Computed values

RbPbF3 (space group P63, no. 173) was studied in r2SCAN, where its magnetic moment per atom equals 0.00 μ_B/atom.
CrWCl6 (space group P312) was studied in r2SCAN+U (remark: the magnetic order is undecided), where its magnetic moment per atom equals 0.75 μ_B/atom.
Within r2SCAN+U, MnTcI3Br3 (space group P1, no. 1) is found to have a magnetic moment per atom of 0.00 μ_B/atom.
Within r2SCAN, Mn3Ni2Al (space group P4/mmm, no. 123) (remark: the magnetic order is undecided) is found to have a magnetic moment per atom of 2.18 μ_B/atom.
Na2BeF4 (space group Fddd) was studied in PBE, where its magnetic moment per atom equals 0.00 μ_B/atom.
Cs2CuPaSe4 (space group Fddd, no. 70) was studied in r2SCAN+rVV10, where its magnetic moment per atom equals 0.00 μ_B/atom.
K2TiO3 (space group Cmc21) was studied in r2SCANh, where its magnetic moment per atom equals 0.00 μ_B/atom.
Mg2IrCu (space group Fm-3m, no. 225) was studied in r2SCAN, where its magnetic moment per atom equals 0.00 μ_B/atom.
BaLuCuS3 (space group Cmcm, no. 63) was studied in PBE, where its magnetic moment per atom equals 0.00 μ_B/atom.
Rb2NaMoF6 (space group Fm-3m, no. 225) was studied in PBE, where its magnetic moment per atom equals 0.00 μ_B/atom.
Within PBE, AgNiCrF6 (space group F-43m) is found to have a magnetic moment per atom of 0.56 μ_B/atom.
Within r2SCAN, KMnCrF6 (space group F-43m, no. 216) is found to have a magnetic moment per atom of 0.89 μ_B/atom.